At the GAM level, a neutral Cd-site vacancy (VCd) (site 2 of 3) in Cd$_5$STe$_4$ (space group I-4m2) (30-atom supercell, referenced to the pure elements) (remark: doubtful: it includes the strain energy of another functional's geometry) shows an E$_f$ of 1.9 eV.
At the DFT (PBEsol) level, a (101) slab of Zr$_2$TiGa$_2$ (space group P4/mbm) (thickness t = 11.6 Å) shows a workfunction of 3.8 eV.
According to WC, Fe substituting for Zn in ZnO (space group F-43m) (1 in 16) (remark: doubtful: it includes the strain energy of another functional's geometry) has an energy of substitution of 1.3 eV.
According to HSE06+D3(BJ), Hf$_3$S$_4$Te$_2$ (space group C2/m) (remark: doubtful: the average over energy may be far from the value at the Fermi level itself, and can even change the other way) has an electronic density of states near the Fermi level (within about 0.4 eV) of 0.082 states/eV per atom.
According to SevenNet-l3i5 (machine-learned potential), neutral antisite S on the Sn sublattice (SSn) (site 2 of 2) in Hf$_3$Sn$_2$S$_5$Se$_5$ (space group P3m1) (45-atom supercell, referenced to the pure elements) (remark: doubtful: it includes the strain energy of another functional's geometry) has an E$_f$ of 2.8 eV.
According to r2SCAN+SOC, a (110) slab of NbW$_3$ (space group Fm-3m) (thickness t = 9.0 Å) has an electronic density of states near the Fermi level (within about 0.2 eV) of 0.635 states/eV per atom.
According to DFT (LDA), a (001) slab of RbBeF$_3$ (space group P2$_1$2$_1$2$_1$) (thickness t = 18.8 Å) has a valence band maximum below the vacuum level of 7.2 eV.
At the DFT (r2SCAN) level, neutral antisite Ga on the Au sublattice (GaAu) (site 2 of 4) in Au$_4$Ga$_3$Sn$_3$ (space group P3m1) (40-atom supercell, referenced to the pure elements) shows an E$_f$ of 0.7 eV.
At the DFT (LDA) level, Cu-site Ag (AgCu) in Pt$_7$Cu (space group Fm-3m) (1-in-4 replacement) shows an electronic density of states near the Fermi level (within about 0.4 eV) of 1.143 states/eV per atom.
At the HSE03 level, Pd$_6$MgIn (space group Cmmm) shows a computed VBM–CBM gap of 0.0 eV.
According to AM05, CoPd$_2$Ni$_5$ (space group R3m) (remark: doubtful: it includes the strain energy of another functional's geometry) has a ΔH$_f$ of 0.1 eV atom⁻¹.
According to DFT (r2SCAN), Ga-site Ge (GeGa) (8-fold site) in MgCo$_4$Ga$_3$ (space group R-3m) (1-in-12 replacement) has an energy of substitution of 0.2 eV.
According to SevenNet-0 (machine-learned potential), W$_2$Co$_3$CuNi$_2$ (space group C2) (remark: doubtful: it relaxed to a cell whose proportions differ from the given one's by over 8%) has a G$_{Hill}$ of 58.60 GPa, a modulus of elasticity (Hill average) of 163.5 GPa, a highest Γ-point phonon frequency of the simulation cell of 306.8 cm^-1, an excess enthalpy over a mechanical mixture of R32 W$_2$Co$_3$Ni$_3$ and R32 W$_2$Co$_3$Cu$_3$ of 0.364 meV/atom, a ν (Hill average) of 0.395 and a speed of sound (longitudinal, polycrystalline) of 5.227 km/s.
At the DFT (PBEsol) level, Pt-site Al (AlPt) (11-fold site) in Pt$_2$Si (space group P31m) (1-in-18 replacement) (remark: doubtful: the cell's symmetry or starting geometry may have kept it from a lower structure) shows a ⟨d⟩ from the doped site to its 11 NNs of 2.756 Å.
At the GLLB-SC level, a (100) slab of BeCdSe$_2$ (space group Pna2$_1$) (thickness t = 13.5 Å) shows a computed VBM–CBM gap of 3.3 eV.
At the SevenNet-0 (machine-learned potential) level, Cu$_3$AgBr$_2$Cl$_6$ (space group Cm) (remark: doubtful: it includes the strain energy of another functional's geometry) shows a ΔH$_f$ of -0.5 eV atom⁻¹.
At the vdW-DF-cx level, a (001) slab of Ba$_2$VO$_4$ (space group I4/mmm) (thickness t = 13.3 Å) (remark: doubtful) shows a workfunction of 1.7 eV.
At the hybrid DFT (HSE06) level, Nb-site Sn (SnNb) (5-fold site) in BaNb$_4$O$_6$ (space group P4/mmm) (1-in-16 replacement) shows an electronic density of states near the Fermi level (within about 0.4 eV) of 0.134 states/eV per atom.
At the DFT (PBEsol) level, a (10-10) slab of LaScNi$_2$Ga$_2$ (space group P-3m1) (thickness t = 11.0 Å) shows an electronic density of states near the Fermi level (within about 0.2 eV) of 0.849 states/eV per atom.
According to MGGAC, a (010) slab of Pb$_3$S$_2$Se (space group P2$_1$/m) (thickness t = 8.4 Å) has a valence band maximum below the vacuum level of 5.1 eV.
At the DFT (r2SCAN) level, Sc$_3$N$_2$ (space group P-3m1) shows an electronic density of states near the Fermi level (within about 0.4 eV) of 0.357 states/eV per atom.
At the r2SCAN+rVV10 level, Cr-site Fe (FeCr) in KCr$_4$O$_8$ (space group I4/m) (Fe doping level: 25%) shows an electronic density of states near the Fermi level (within about 0.4 eV) of 0.246 states/eV per atom, a degree of spin polarisation around E$_F$ of 66.87 %, a total spin moment m$_s$ of the cell of 9.002 μ_B and a highest spin magnetic moment among all atomic sites of 2.148 μ_B.
According to DFT (PBEsol), CuAgTlAlS4 (space group I-4) has a Debye temperature Θ$_D$ from the average sound velocity of 251.5 K.
At the hybrid DFT (HSE06) level, neutral antisite Mo on the Zr sublattice (MoZr) (site 1 of 3) in Zr$_3$TiMoC$_5$ (space group Cm) (30-site supercell) shows an electronic density of states near the Fermi level (within about 0.4 eV) of 0.198 states/eV per atom.